crystal	functional	remark	result
monolayer GaSe on Pb(111)	r2SCAN+rVV10 with HSE06 band edges	this method failed a lab check: a barrier's change between two contacts, against spectra	n-SBH 0.590 eV; p-SBH 2.40 eV
lithium phosphide (0001) covered by lithium iodide (111)	r2SCAN+rVV10 with HSE06 band edges	-	valence-band offset (LiI minus Li3P) -2.59 eV; conduction-band offset (LiI minus Li3P) 1.09 eV
iridium(001) bonded to molybdenum trioxide (100)	r2SCAN+rVV10	this method failed a lab check: a work of adhesion's change between two substrates	work of interfacial separation per unit area 0.990 J m⁻²; metal–substrate work of adhesion Wa (not exceeding 2σ_metal) 0.991 J m⁻²; contact angle 136 deg
P63/mmc InGaO3(0001) on Fddd Ag2SeO4(001)	r2SCAN+rVV10	-	interface separation energy 0.997 J m⁻²; minimum distance across the interface d_min 1.94 angstrom; dipole potential step across the interface 0.304 eV
YZr on amorphous ZrO2	r²SCAN	a learned potential made the glass	work function Φ of the detached electrode 3.11 eV; work of separation W_sep without relaxation 4.22 J m⁻²
Pnma GeSe(001) on C2/c GdNbO4(010)	r2SCAN+rVV10 with HSE06 band edges	4f levels left out	valence-band offset (GeSe minus GdNbO4) 3.32 eV; conduction-band offset (GeSe minus GdNbO4) -0.530 eV
hexagonal cadmium sulfide (10-10) covered by Ag2BaGeS4(100)	r2SCAN+rVV10 with HSE06 band edges	-	valence-band offset (Ag2BaGeS4 minus CdS) 1.11 eV; conduction-band offset (Ag2BaGeS4 minus CdS) 0.541 eV
SnF3(110)/tungsten diselenide (0001) stack	r2SCAN+rVV10	-	interface separation energy 0.209 J m⁻²; minimum distance across the interface d_min 3.04 angstrom; dipole potential step across the interface 0.209 eV